Calculated properties

When CoAs₂O₆ [P3̄1m, trigonal] is calculated with DFT-HSE06, the magnetic moment is 0.3 μB per atom. When RhCo₂Pt₂Al₅ [P4/mmm, tetragonal] is calculated with LAK, the magnetic moment is 0.2 μB per atom. We ran DFT-PBEsol on CoPt₇ [Fm3̄m, cubic] (remark: doubtful) and found that its magnetic moment is 0.5 μB per atom. When Co3N [P6322] (-1.6% biaxial strain in the (10-10) plane) is calculated with DFT-r2SCAN, the magnetic moment is 0.9 μB per atom. When LaCo2SiN [Cmcm] (on the lattice of LaMn2SiN) is calculated with DFT-HSE06, the magnetic moment is 0.9 μB per atom. We ran DFT-r2SCAN on CrPt₅ [P4/mmm, tetragonal] (+1% biaxial strain in (001), no Poisson relaxation) (remark: doubtful: the run may have ended in a false, metastable or unconverged electronic or spin state) and found that its magnetic moment is 0.0 μB per atom. We ran DFT-r2SCAN on Li4CrFe3O8 [P2/m] (-0.8% biaxial strain in the (001) plane) and found that its magnetic moment is 1.1 μB per atom. We ran PBEsol+SOC on BaCoF6 [R-3m] and found that its magnetic moment is 0.1 μB per atom. When VCu₃ [P6₃/mmc, hexagonal] is calculated with DFT (LDA) (remark: not the ground state), the magnetic moment is 0.3 μB per atom. When MnPt4CoNi3 [Imm2] is calculated with N12, the magnetic moment is 0.9 μB per atom. We ran PBEsol+SOC on Ti₂MoIr₂CoAl₂ [P4̄m2, tetragonal] and found that its magnetic moment is 0.0 μB per atom. We ran DFT-PBEsol on YMnFeSi₂ [F222, orthorhombic] (atomic ordering with F222 symmetry) and found that its magnetic moment is 0.5 μB per atom. We ran DFT-PBEsol on Lu₃IrCo₂ [P3̄m1, trigonal] and found that its magnetic moment is 0.1 μB per atom. When Mn₇S₂Te₅ [R3m, rhombohedral] (using the Zn₇S₂Te₅ cell parameters) is calculated with DFT-PBEsol, the magnetic moment is 2.3 μB per atom. When UMo6S8 [R-3] (+1% biaxial strain in the (10-10) plane) is calculated with PBEsol+D3(BJ)-ATM, the magnetic moment is 0.1 μB per atom. When CsCrSO6 [P312] (spins parallel) is calculated with DFT (LDA), the magnetic moment is 0.1 μB per atom. We ran DFT-PBEsol on Sr3Cu2Fe2O5S2 [I4/mmm] (+2% biaxial strain in the (001) plane) and found that its magnetic moment is 0.5 μB per atom. We ran DFT-r2SCAN on Ru₃Ge [Fm3̄m, cubic] and found that its magnetic moment is 0.8 μB per atom. When Ti₄CrMoCo₂ [P4/mmm, tetragonal] is calculated with LAK, the magnetic moment is 0.4 μB per atom. We ran vdW-DF2 on Ag2VGaO4 [C2/m] and found that its magnetic moment is 0.0 μB per atom. When Ti2Fe2In [P4/mbm] is calculated with AM05, the magnetic moment is 0.5 μB per atom. We ran DFT-PBEsol on FePt₃Pd₁₂ [P4/mmm, tetragonal] (pressure: 2.5 GPa) and found that its magnetic moment is 0.3 μB per atom. We ran r2SCAN+D3(BJ) on Mo₂ZrSnS₈ [Amm2, orthorhombic] and found that its magnetic moment is 0.0 μB per atom. We ran DFT-r2SCAN on Li₂EuGeS₄ [I4̄2m, tetragonal] ((100) biaxial strain, ε = +1.5%) and found that its magnetic moment is 0.9 μB per atom. When MnFe₈Pt₂Pd [Amm2, orthorhombic] is calculated with DFT-HSE06 (remark: not the ground state), the magnetic moment is 2.5 μB per atom. We ran DFT-PBEsol on YMn₂SnSi [I4mm, tetragonal] (remark: not the ground state) and found that its magnetic moment is 0.8 μB per atom. When RbCuMnTe2 [I-4m2] (+2.4% uniaxial strain along [001], other dimensions held) is calculated with DFT-r2SCAN, the magnetic moment is 1.0 μB per atom. We ran PBEsol+SOC on CoPtAgCu [Pmm2, orthorhombic] (using the CoNiAgCu cell parameters) and found that its magnetic moment is 0.4 μB per atom. We ran DFT-PBEsol on Fe₆CoPt₂Ni [P4mm, tetragonal] and found that its magnetic moment is 1.9 μB per atom. When CoCu₂ [P3̄m1, trigonal] is calculated with WC, the magnetic moment is 0.5 μB per atom. When EuCuSF [P4/nmm] is calculated with PBEsol+SOC, the magnetic moment is 1.7 μB per atom. When CrPSiO [Pmc2₁, orthorhombic] (magnetic configuration: parallel) is calculated with DFT-r2SCAN, the magnetic moment is 1.1 μB per atom.